| Compound | Symmetry | System | Functional | Remark | Formation energy (E<sub>F</sub> = E<sub>g</sub>/2) [eV] |
|---|---|---|---|---|---|
| orthorhombic CuInHfS<sub>4</sub> | Imma, no. 74 | Nb at the Hf position, optimal growth conditions for forming the defect | r2SCAN with HSE06 band edges | - | 0.42 |
| tetragonal Ga<sub>2</sub>SbP | I-42d, no. 122 | vacant Ga site, optimal growth conditions for forming the defect | r2SCAN with HSE06 band edges | - | 2.17 |
| orthorhombic Na<sub>2</sub>PdO<sub>2</sub> | Immm, no. 71 | Na on the Pd site, optimal growth conditions for forming the defect | r2SCAN with HSE06 band edges | - | 0.05 |
| monoclinic SiSeS | C2/m, no. 12 | P at the Si position, optimal growth conditions for forming the defect | r2SCAN+rVV10 with HSE06 band edges | - | 1.16 |
| orthorhombic hafnium zirconate | Cmmm, no. 65 | native Hf interstitial, optimal growth conditions for forming the defect | r2SCAN with HSE06 band edges | further charges may be stable | -1.98 |
| CuIn2PS2 | I-4m2 | S on P's site, in the growth that favours it most | r2SCAN with HSE06 band edges | - | -0.05 |
| chalcopyrite BeSnAs<sub>2</sub> | I-42d, no. 122 | Al at the Be position, optimal growth conditions for forming the defect | r2SCAN with HSE06 band edges | - | 0.37 |
| monoclinic Ti<sub>2</sub>Pt<sub>2</sub>SnSi | Pm, no. 6 | Sb at the Si position, 1b position, fractional coordinates 0.62, 0.5, 0.37, optimal growth conditions for forming the defect | r2SCAN with HSE06 band edges | further charges may be stable | -0.31 |
| perovskite barium zirconium trisulfide | Pnma, no. 62 | vanadium at the Zr position, optimal growth conditions for forming the defect | r2SCAN+rVV10 with HSE06 band edges | - | 0.86 |
| monoclinic Ca<sub>5</sub>(BO<sub>3</sub>)<sub>3</sub>F | Cm, no. 8 | Si at the B position, 4b position, fractional coordinates 0.42, 0.3, 0.05, optimal growth conditions for forming the defect | r2SCAN with HSE06 band edges | - | 0.24 |
| rhombohedral Y<sub>3</sub>ScO<sub>6</sub> | R-3, no. 148 | native O interstitial, optimal growth conditions for forming the defect | r2SCAN with HSE06 band edges | - | 0.63 |
| benitoite-type KMgP<sub>3</sub>O<sub>9</sub> | - | vacant K site, optimal growth conditions for forming the defect | r2SCAN with HSE06 band edges | further charges may be stable | -0.51 |
| monoclinic Cu<sub>2</sub>In<sub>2</sub>SeS<sub>3</sub> | C2, no. 5 | Mg at the Cu position, optimal growth conditions for forming the defect | r2SCAN with HSE06 band edges | - | 0.20 |
| V2O5 | Cmcm | Cl on O's site, site 8f at 0 0.04 0.12, in equilibrium with the phases into which the crystal would decompose | r2SCAN+rVV10 with HSE06 band edges | - | 1.41 |
| ZB indium monophosphide | - | Pt interstitial defect, optimal growth conditions for forming the defect | r2SCAN+rVV10 with HSE06 band edges | further charges may be stable | 2.79 |
| tetragonal Ga<sub>4</sub>SnSb<sub>2</sub>Se | I-42m, no. 121 | O at the Sb position, optimal growth conditions for forming the defect | r2SCAN+rVV10 with HSE06 band edges | - | 1.92 |